Calculated properties

According to LAK on r²SCAN geometries, an O atom (bonded to 3 Ga; 3.64 Å from the defect) at interstitial H (charge -1; as a hydroxyl; nearest metals Ga at 2.4 Å, Ga at 2.4 Å, Ga at 2.5 Å, Ga at 2.5 Å and Ga at 2.6 Å) in non-crystalline Ga-Zn oxide of metal composition Ga:Zn = 2:1 (remark: such values missed their lab check; a learned potential made the glass; metals trap two of the electrons, and in HSE06 such forms are almost never as stable as charge +1; the sign means little, as η is near 1) has a quadrupole coupling C_Q of ¹⁷O of -4.45 MHz.
At the r²SCAN with a full core hole level, an O atom (neighbours Ga at 1.85 Å (which has 4 O), Ga at 1.96 Å (4 O), Zn at 2.05 Å (4 O), Zn at 2.13 Å (5 O)) in amorphous mixed oxide of indium, gallium and zinc in the atomic proportions 1:3:6 (undefected host, quenched structure no. 1, broadening width 1 eV, energies corrected to reproduce the experimental peak in ZnO) (remark: such values missed their lab check; a learned potential made the glass) shows an onset of the O K-edge absorption (where the cross-section reaches 0.25 Mb) of 532.83 eV, a centroid of the O K-edge absorption (over 528 to 548 eV) of 538.60 eV, a peak energy of the O K-edge absorption (1st of 2 peaks) of 535.3 eV and a peak energy of the O K-edge absorption (2nd of 2 peaks) of 543.5 eV.
At the HSE06 on r²SCAN geometries level, an O atom (bonded to 2 In and 2 Ga at 1.86 to 2.55 Å) in non-crystalline In-Ga oxide of metal composition In:Ga = 3:1 (defect-free quenched configuration #2) (remark: such values missed their lab check; a learned potential made the glass) shows a quadrupole coupling C_Q of ¹⁷O of 4.79 MHz.
According to harmonic transition-state theory on optB88-vdW//rev-vdW-DF2, the reaction SiH2I2* → SiH2I* + I* on Si-terminated TaSi2(10-12) (remark: the same calculation in rev-vdW-DF2 missed its lab check on barriers; the surface itself rearranges; it probably has a faster way to split) has a log10 of the backward rate constant in s⁻¹ (300 °C, per site at unit coverages) of 2.6.
At the RPBE + transition-state theory with r²SCAN vibrations level, the aluminum adatom on the calcium-terminated (100) face of C15-type Al₂Ca (lowest-energy termination, no surface reconstruction) (remark: the same calculation in r2SCAN missed its lab check on pure metals' adatoms; this ideal face wouldn't be stable in equilibrium) shows a log10 of the defect's own diffusion coefficient in cm²/s at 300 °C (along the faster of two perpendicular surface axes) of -7.3, a log10 of the surface mass-transport diffusivity δD in cm³/s at 100 °C (along the faster of two perpendicular surface axes, stoichiometric crystal) of -22.7, a log10 of the surface mass-transport diffusivity δD in cm³/s at 300 °C (along the faster of two perpendicular surface axes, stoichiometric crystal) of -18.2 and a log10 of the surface mass-transport diffusivity δD in cm³/s at 400 °C (along the faster of two perpendicular surface axes, stoichiometric crystal) of -16.9.
At the DFT-LDA level, planar-constrained hexagonal h-GaN with 8.33% of the cations replaced by La (εxx = εyy = +2% referred to the wurtzite phase's (0001) plane, one SQS realization, Ga₄₄La₄N₄₈) (remark: not checked against measurements) shows an energy relative to the wurtzite film of 426.2 meV per formula unit.
At the DFT-LDA level, P42/nmc-phase Hf₀.₅Zr₀.₅O₂ with 12.5% V cation substitution compensated by vacancies on 3.12% of the cation sites (no applied stress, one SQS realization with cell contents Zr₁₄Hf₁₃V₄O₆₄) (remark: the same calculation in r2SCAN+rVV10 missed its lab check; the tetragonal cell is distorted, and is tetragonal only on average) shows a mean static permittivity (at fixed strain) of 30.1, a lowest principal static permittivity (at fixed strain) of 21.6, a middle principal static permittivity (at fixed strain) of 30.7 and a highest principal static permittivity (at fixed strain) of 38.2.
According to RPBE-D3//r²SCAN+rVV10, SiBr4 adsorbed on hydroxylated monoclinic HfO2(-111), with 2.3 terminal OH and 2.3 bridging OH per nm² (coverage 0.76 per nm², reacted: split into SiBr3 (on Hf and O) and Br (on Hf), 1 Br-Si bond opened) (remark: not checked against measurements; other products may be lower) has a reactive adsorption energy from the gas (negative if exothermic) of -2.01 eV.
At the RPBE-D3//r²SCAN+rVV10 level, TiCl4 adsorbed on hydroxylated wurtzite ZnO(0001), with 5.6 bridging OH per nm² (coverage 0.92 per nm², intact) (remark: not checked against measurements; the slab has an unscreened polarization field; a bond of the surface opens) shows an adsorption energy (negative if bound) of -3.45 eV.
According to optB88-vdW//rev-vdW-DF2, the surface reaction SiH₃Cl* → SiH₂Cl* + H* on the Ni-terminated δ-Ni₂Si(100) surface (axes b < a < c) (remark: not checked against measurements) has a reaction energy (each species adsorbed separately) of -0.24 eV.
At the r²SCAN level, Ni diffusing by the vacancy mechanism in TiC (Fm3̄m) (replacing carbon, with a carbon-site vacancy as its partner) (remark: not checked against measurements; activation energies built on it missed their lab check) shows a migration barrier (in all three dimensions) of 2.35 eV and a top of the highest hop in which the guest moves (above the lowest guest-vacancy pair) of 0.24 eV.
According to LAK on r²SCAN geometries, an O atom (bonded to 2 In and 1 Ga; 3.44 Å from the defect) at an O vacancy holding one H (charge +1; as H on metal; the missing O was bonded to 3 In and 1 Ga; nearest metals In at 2.0 Å, Ga at 2.0 Å, In at 2.7 Å, In at 3.3 Å and Ga at 3.6 Å) in amorphous In-Ga-Zn oxide (In:Ga:Zn = 2:1:1) (remark: such values missed their lab check; a learned potential made the glass) has a quadrupole coupling C_Q of ¹⁷O of 4.34 MHz.